[DD-RSH-CAM] galena (PbS) in Fm-3m, S-site C (CS) (remark: this charge state isn't settled): distance from the C atom to its nearest neighbour, S (charge +4) = 1.60 Å, displacement of the C atom from the lattice site (charge +4) = 3.45 Å, distance from the C atom to its nearest neighbour, S (charge +3) = 1.63 Å, displacement of the C atom from the lattice site (charge +3) = 3.37 Å